We ran r2SCAN ΔSCF on a C–C defect pair (C<sub>S</sub>–C<sub>S</sub>) in molybdenite (MoS<sub>2</sub>) in P6<sub>3</sub>/mmc, No. 194 (2H polytype, at the measured lattice, charge -2, atom: Mo with 2 C at 2.03 Å and 4 S at 2.39 Å, 2.0 Å from the defect) (remark: such values missed their lab check, which had only other elements) and found that its Mo 3d core-electron binding energy shift (ΔCEBE) relative to the pristine lattice is -1.22 eV, its initial-state term of ΔE<sub>B</sub>(Mo 3d) (defective minus perfect crystal) is -1.28 eV and its final-state term of the Mo 3d CLS (referenced to the defect-free bulk) is 0.06 eV.